Calculated properties

According to PBEsol, ScPtSb [F-43m, cubic] (at the lattice parameters of ScNiSb) has an average distance from each atom to its closest neighbor of 2.612 Å and a mean distance d_avg of the 8 nearest atoms from the Pt site of 2.612 Å. At the PBEsol level, L12 TiCo3 shows a density of states N(E) averaged over approximately EF ± 0.2 eV of 1.147 states/eV per atom, a mean Fermi speed of 2.407 10⁵ m/s, an electron spin polarization in an energy window around EF of -67.34 % and a highest spin moment of any atom of 1.078 μ_B. According to optB88-vdW, TaW2Si6 [C222, orthorhombic] has a density of states N(E) averaged over approximately EF ± 0.2 eV of 0.262 states/eV per atom. At the EAM (force field) level, FePd9 [P-6m2, hexagonal] shows a lowest zone-centre optic mode frequency (negative when imaginary) of 25.37 cm⁻¹. At the LDA level, Ba7CaHf8O24 [Pm-3m] shows a conduction-band effective mass of 0.46 m_0. At the r2SCAN level, W3Ge2Si4 [Cm, monoclinic] (+2.25% (100) biaxial strain, out-of-plane dimension fixed) (remark: doubtful) shows a density of states N(E) averaged over approximately EF ± 0.2 eV of 0.107 states/eV per atom and a total energy per atom referenced to zero strain of 23.36 meV atom⁻¹. According to r²SCAN+rVV10, CoSbO4 [I-4m2, tetragonal] (+1.6% (100) biaxial strain) (remark: doubtful) has a net magnetization of 0.30 Bohr magnetons per atom. Measurements on unstrained MoTe2 (2H, P63/mmc) find a band gap of 1.0 eV (bulk, indirect). According to LDA, hexagonal molybdenum ditelluride (uniaxial [11-20] strain of +1.5%) has a calculated E_gap of 0.71 eV. At the PBEsol level, SrPbTi2O6 [Pmm2, orthorhombic] (remark: doubtful) shows a conduction-band effective mass of 0.66 m_0. Experimentally, CdS (P63mc) at ambient pressure has a band gap of 2.4 eV (bulk). At the PBEsol level, greenockite (cadmium sulphide) (pressurized to 3 GPa) shows a calculated direct gap Eg,dir of 1.178 eV. At the HSE06@PBE level, Li5AgCl6 [C2/m] shows a calculated direct gap Eg,dir of 5.366 eV. According to LDA, a sheet of SnBiSbS4 (remark: doubtful) has an electron affinity of 5.45 eV.